Computed values

According to MACE-MPA-0 (machine-learned potential), LaBrClI [P-1] (2/2 superlattice) has a volume of 33.2 Å³/atom.
At the r2SCAN level, TlRbLi2Se2 [P4mm] shows a theoretical E_g of 1.84 eV.